DFT results

GGA-PBE gives the (10-10) surface of MgZnO2 [R-3m] (4.3 Å film) (remark: doubtful: it includes the strain energy of another functional's geometry) a surface energy per unit area of 1.86 J/m².
GGA-PBE gives the ordered Cd0.5Hg0.5S(11-20) surface [P3m1, no. 156] (8.4 Å thick) a surface energy per unit area of 0.22 J/m².
GGA-PBEsol gives the trigonal tellurium(0001) surface (9.9 Å thick) a surface energy per unit area of 0.49 J/m².
PBEsol+D3 predicts that the T2-MgAl2C2(10-11) surface [P-3m1, no. 164] (10.5 Å thick) (remark: doubtful: it includes the strain energy of another functional's geometry) has a surface energy per unit area of 1.89 J/m².
GGA-PBE gives the (11-20) surface of TiNbC2 [R-3m] (6.2 Å film) (remark: doubtful: it includes the strain energy of another functional's geometry) a surface energy per unit area of 3.44 J/m².
WC gives the (110) surface of LiAgF2 [Pmn21] (8.5 Å film) a surface energy per unit area of 0.25 J/m².
SevenNet-l3i5 (machine-learned potential) gives the HfReS2Te2(110) surface [Imm2, no. 44] (5.3 Å thick) a surface energy per unit area of 0.35 J/m².
GGA-PBE gives the ScNbSi4(010) surface [Amm2, no. 38] (7.3 Å thick) a surface energy per unit area of 1.70 J/m².
GGA-PBE predicts that the (100) surface of NbWSi4 [C2/m] (4.0 Å film) has a surface energy per unit area of 2.07 J/m².
GGA-PBEsol predicts that the (010) surface of C54 TiGe2 [Fddd] (10.7 Å film) has a surface energy per unit area of 1.57 J/m².
r²SCAN predicts that the (100) surface of WRuN [P4/nmm] (4.2 Å film) has a surface energy per unit area of 2.27 J/m².
GGA-PBEsol gives the (11-20) surface of InGaPAs [P3m1] (6.1 Å film) a surface energy per unit area of 0.55 J/m².